DFT results

tetragonal Y2Ru3CoSi4 (P-4m2), point defect Y_i[0], calculated in a cell of 30 atoms; hybrid DFT (HSE06); DOS within ~0.4 eV of E_F 0.285 states/eV per atom
orthorhombic CoTeO3 (100) surface (Pnma), t_film = 12.0 Å; HISS (remark: not the ground state); ionization potential 7.51 eV
tetragonal LaCoIn5 (P4/mmm), point defect Zr_La, 1 out of 4; hybrid DFT (HSE06); substitution energy E_sub 1.21 eV
trigonal Mg3Y3CuZnGa (P3), point defect Va_Y[0], 27-atom simulation cell, with respect to the elemental phases; hybrid DFT (HSE06) (remark: doubtful: it includes the strain energy of another functional's geometry); formation energy E_f 3.25 eV
Ti4CoSn (P4/mcc), (101) surface, 8.0 Å film; hybrid DFT (HSE06) (remark: doubtful: it includes the strain energy of another functional's geometry); surface energy per unit area 1.49 J m⁻²
Hf4VN4 (I4/m), (110) surface, 9.8 Å film; DFT (r2SCAN); electron work function 2.83 eV
monoclinic InSb3Se6 (P21/m); optB86b-vdW (remark: doubtful: it includes the strain energy of another functional's geometry); ΔE_f -0.31 eV atom⁻¹
orthorhombic ordered GaSe0.5S0.5 (Imm2), freestanding sheet, layer number N = 1; DFT (r2SCAN); electron affinity χ 3.53 eV
Ir4Rh5Ni (P4/mmm), (110) surface, 3.8 Å film; MACE-MPA-0 (machine-learned potential); surface energy per unit area 2.37 J m⁻²
trigonal Co4NiCu (11-20) surface (P3m1), t_film = 3.7 Å; hybrid DFT (HSE06) (remark: doubtful: the run may have ended in a false, metastable or unconverged electronic or spin state); net spin moment 1.54 μB/atom
hexagonal Ga2S3; HSE03; calculated largest E_g near the Fermi energy 2.680 eV; calculated E_gap (HOMO-LUMO) 2.680 eV [expt.: Ga2S3 (Cc): band gap = 3.2 eV]
monoclinic PtNb2Se6 (C2/m), freestanding sheet, layer number N = 1; r2SCAN+rVV10+SOC; electron work function 5.25 eV
monoclinic Zr6C5O (C2/m); DFT (PBEsol); atomic volume 12.6 Å^3/atom
monoclinic ordered VPtS0.5Se3.5 (Pm); DFT (r2SCAN) (remark: doubtful: the average over energy may be far from the value at the Fermi level itself, and can even change the other way); DOS within ~0.4 eV of E_F 0.262 states/eV per atom
Ti5Se4 (I4/m), In substituting for Ti (12-fold site), 1 in 15; DFT (PBEsol); substitution energy E_sub 1.85 eV
trigonal NiCuSn2 (P-3m1); r2SCAN+rVV10; atomic volume 17.5 Å^3/atom